DFT results

Sc3VCo4 in R-3m / SevenNet-0 (machine-learned potential) (remark: without LO-TO splitting) / highest zone-center phonon: 249 cm⁻¹